* A-La2O3, Hf_La-Vac_La complex, charge -1, spin 1/2, about C1 symmetry, nucleus: La with 7 O at 2.35 to 2.77 Å, 2.5 Å from the atom with the most spin: PBEsol on HSE06 geometries (remark: this charge is never the stable one; not fully relaxed; the isotropic part lacks core polarization) isotropic ¹³⁹La hyperfine coupling a 29.6 MHz, axial ¹³⁹La hyperfine coupling b (A∥ = a + 2b) 18.9 MHz